First-principles data

Pt_Mo defect in a free-standing 2H-MoTe2 monolayer; HSE06 (remark: the spin is unsure; may be a broken-symmetry spin state; such sites, shapes and spins missed their lab check); total spin magnetization for charge state +2: 0.0 μB; total spin magnetization for charge state +1: 1 μB; total spin magnetization for charge state 0: 0.0 μB; total spin magnetization for charge state -1: 1 μB
V_O–N complex near the a-Al2O3/a-InGa3Zn2O8 interface, within non-crystalline Al2O3, 1.2 Å from interface no. 1; HSE06 (remark: one site in one model); total spin moment in charge state +1: 0.00 μB; shortest bond length of the N atom, to O, charge state +1: 1.492 Å; net atomic charge on the N atom from IAO population analysis, charge state +1: -0.69 e